1. Sr2CuO3 [Immm], +3% biaxial strain in the (100) plane, other dimensions held: BLYP density of states within about 0.2 eV of the Fermi level 0.126 states/eV per atom
2. Sc4CP2 [I4/mmm]: OFR2 formation energy -1.05 eV per atom
3. Ge$_2$Sn$_3$C$_3$ [Pm, #6]: DFT-PBEsol volume 17.7 Å³ per atom
4. Cd4SSe2Te [Amm2], at 4 GPa: DFT-r2SCAN volume 27.6 Å³ per atom